DFT results

formula; system; theory; remark; lower bound on the imaginary frequency of the transition state [1/cm]
Cl/Si0.5Ge0.5(100)-(2×1) at a coverage of one Cl on each dimer atom; "etch step (*Si)2SiCl2 + Cl2(g) → (*Si)SiCl3 + *SiCl (Cl2 breaking the Si-Si back bond; once the site has reacted with 1 Cl2), reacting Si initially bonded to two Cl (2.04, 2.06 Å) and two Si (2.33, 2.33 Å), breaking the 2.33 Å bond, cell area 1.22 nm²"; r2SCAN+rVV10; "includes the strain of a crowded layer; one random arrangement of the alloy; so low a frequency is only rough"; 100